formula  symmetry  system  theory  remark  result
double perovskite Ba2MgWO6  -  potassium replacing barium  DD-RSH-CAM  further charges may be stable  (+/0) donor level above the valence band 1.44 eV; (+/0) donor level below the conduction band 4.09 eV
β-NaFeO2  -  -  r²SCAN + SOC  -  Fe orbital moment for magnetization along the c axis 0.016 μB; Fe orbital magnetic moment (spin quantization axis along b) 0.016 μB
TaN(11-20) (P-62m) on a cubic ScNiBi(100) substrate  -  -  r²SCAN+rVV10 with HSE06 band edges  this method failed a lab check: a barrier's change between two metals on one substrate  barrier height Φ_Bp -0.19 eV
TmAcWO6  P312  tungsten on the thulium site  r²SCAN with HSE06 band edges  further charges may be stable; 4f levels left out  (-/2-) double acceptor level above the valence band 4.52 eV; (-/2-) double acceptor level below the conduction band 0.16 eV
alpha-CaGe2  -  hole-type charge carriers  r²SCAN + SOC  The undoped crystal's own electrons and holes change the coefficient by 10 μV/K or more up to 10²⁰ per cm³ at 300 K, up to 10²⁰ at 600 K and up to 10²⁰ at 900 K, and the second set's often at heavier doping and lower temperature too. Those values, of which some even have their sign reversed, hang on the overlap, and on giving electrons and holes the same relaxation time. r2SCAN can close a real gap. HSE06 gives these bands no gap  maximum PF/τ at 900 K 4.4 ×10¹⁰ W/(m K² s)
P63/mmc CuS(0001) on Cmcm BaPd(010)  -  -  r²SCAN+rVV10  -  ideal work of separation 1.59 J/m^2; shortest distance across the interface 3.00 Å; work function of the film minus that of the substrate 3.44 eV
Y4Mg3Fe  P4/mmm  -  r2SCAN meta-GGA  -  net magnetization 0.00 Bohr magnetons per atom
SrBiO3  R-3  -  r2SCAN meta-GGA  -  magnitude of the Bi quadrupole coupling constant 67.3 MHz; Bi NQR frequency ν_NQR (highest line) 11.2 MHz
LaAuSb2  P4/nmm  -  rev-vdW-DF2  -  longitudinal wave velocity v_l 3.42 km s⁻¹; shear wave velocity 1.77 km s⁻¹; T_Debye 198 K
Ca2AuGe2Si  Fmmm  Mössbauer signal from 197Au nuclei  r2SCAN meta-GGA  -  Au quadrupole splitting 3.23 mm/s; EFG tensor eigenvalue V_zz for Au 30.1 ×10²¹ V/m²; η_Q(Au) 0.27
Ag2GeO3  P212121  vanadium replacing germanium, host decomposition products as atomic reservoirs  r²SCAN with HSE06 band edges  -  formation energy E_f of the defect with charge +1 for a Fermi level at the top of the valence band -0.26 eV
cubic PbSe(111)/trigonal La2O3(0001) heterojunction  -  -  r²SCAN+rVV10 with HSE06 band edges  this method missed its lab check  conduction band offset (film relative to the substrate) -2.54 eV